Computed values

At the r²SCAN level, CaAg2F8 in I422 shows a NLO coefficient d_powder of 0.00 pm/V and a maximum second-order NLO coefficient d for co-polarized fundamental and SH waves of 0.00 pm/V.

At the r²SCAN level, InSe3 in P1 shows a NLO coefficient d_powder of 70.0 pm/V, a maximum second-order NLO coefficient d for co-polarized fundamental and SH waves of 113 pm/V and a Miller's rule coefficient Δ of 0.164 pm/V.